First-principles data

r2SCAN on r2SCAN+rVV10 geometries gives intact adsorbed CO on Ru(0001) with one fcc-bound H atom per top-layer Ru atom (coverage 0.99 per nm²) a work function after adsorption of 5.15 eV.

ωB97M-V//ωB97X-D3(BJ) predicts that the gas-phase dissociation TeH(SMe)⁻ → Te(SMe) + H⁻ (remark: not checked against measurements) has a 0 K dissociation energy of 2.59 eV.

transition-state theory on optB88-vdW//r2SCAN+rVV10 predicts that HfCl4 adsorbed on TiN(111) surface with 1 ML of F at the lattice positions of the next N layer (0.93 nm² cell, gas at 10 Pa) (remark: not checked against measurements) has a log10 of the equilibrium fractional coverage of the molecular (non-dissociated) precursor state at 250 °C, ignoring its reactions of -8.1.

r2SCAN meta-GGA gives wurtzite ZnO with Li on 8.33% of the cation sites and compensating vacancies on 4.17% of the O sites (stress-free, one quasi-random Zn44Li4O46 cell, single domain) (remark: not checked against measurements) an elastic constant C11 of 176 GPa, an elastic constant C12 of 105 GPa, an elastic constant C13 of 93 GPa, an elastic constant C33 of 186 GPa and an elastic constant C44 of 33 GPa.